GFN1-xTB (tight binding) run on SnGe₆C (Cm) finished: highest phonon frequency at q = 0 for the cell used in the calculation = 498.5 cm-1
HSE06 run on MnBaSO (P2₁/m), -1% biaxial strain in the (010) plane finished: highest phonon frequency at q = 0 for the cell used in the calculation = 645.0 cm-1, maximum atom-resolved spin moment = 4.041 Bohr magnetons, strain energy = 1.922 meV atom⁻¹, mean in-plane stress σ∥ (positive = tensile) = -1.550 GPa
rVV10 run on InBiS (C2/m) finished: highest phonon frequency at q = 0 for the cell used in the calculation = 246.4 cm-1
PBEsol run on CsBr (P6₃/mmc) finished: highest phonon frequency at q = 0 for the cell used in the calculation = 86.49 cm-1